FrKScAgCl6 [F-43m]; PET-MAD-S 1.6 (machine-learned potential); elastic Debye temperature: 209.0 K
monoclinic CaYO4 [Cm]; GGA-PBEsol; elastic Debye temperature: 391.0 K
orthorhombic TaVGa [Imma]; GGA-PBEsol; elastic Debye temperature: 416.9 K
monoclinic BaAlNbO5 [C2/c]; SevenNet-0 (machine-learned potential); elastic Debye temperature: 446.5 K
monoclinic Zr6C5O [C2/m]; r2SCAN meta-GGA; elastic Debye temperature: 715.5 K
monoclinic InGa3P2Sb2 [C2]; PET-OMAD-S (machine-learned potential); elastic Debye temperature: 278.6 K
orthorhombic IrPdCoNiSi2 [Pmm2]; SevenNet-l3i5 (machine-learned potential); elastic Debye temperature: 345.1 K
BaBiAgSSe2 [Cmcm]; PET-OMAD-S+D3(BJ) (machine-learned potential); elastic Debye temperature: 219.1 K